First-principles data

At the RPBE level, AlPdY2(102) surface in P4/mmm shows an adsorption energy of O by RPBE of -2.65 eV.

At the RPA, on RPBE's structures level, TiW8(110) surface in I4/mmm (sites: 2) shows an adsorption energy of CO in the RPA of -2.45 eV.

At the r2SCAN meta-GGA level, Mg2Rh3Sn in Cmmm shows a formation energy of -0.6 eV/atom.

At the r2SCAN meta-GGA level, the (110) surface of Ga16Al15BAs32 in I-42m shows a surface energy of 0.8 J/m2.